Calculated properties

1. Co4As3PS4 (Cm): r2SCAN ρ 5.972 g/cc, average distance from each atom to its closest neighbor 2.251 Å, unit-cell parameter a 9.092 Å, unit-cell parameter b 6.884 Å, c-axis lattice parameter 7.122 Å, angle between the a and c axes of the conventional cell 129.4 °
2. Al₄RhRu₃ (I4/mmm, no. 139), (100) slab, 4.2 Å thin film: HSE06 (remark: doubtful: it includes the strain energy of another functional's geometry) E_surf 2.60 J/m^2
3. Ag₄Pd₅Pt (P4/mmm, no. 123), Pd-site Ni (site 1 of 3), 1-in-20 replacement: r2SCAN maximum site-projected spin moment 0.958 μB
4. CsHO (Pnma, no. 62), (100) slab, 8.8 Å thin film: HISS+SOC (remark: doubtful: it includes the strain energy of another functional's geometry) E_surf 0.20 J/m^2
5. Cs2CaCl2I2 (I4/mmm), (100) surface, 8.1 Å film: PBEsol+D3(BJ) E_surf 0.39 J/m^2
6. Ca3Mg4La (P4/mmm): r2SCAN DOS within ~0.2 eV of EF 0.964 states/eV per atom
7. AlLaCa₂N (P4/mmm, no. 123), neutral vacancy on the Ca sublattice, periodic cell with 30 atoms: r2SCAN average nearest-neighbor outward relaxation at the defect site 0.136 Å, greatest distance moved by any host atom 0.352 Å
8. thallous phosphate (P6₃, no. 173), P-site Sn, 1-in-4 replacement: r2SCAN ΔE_sub 6.25 eV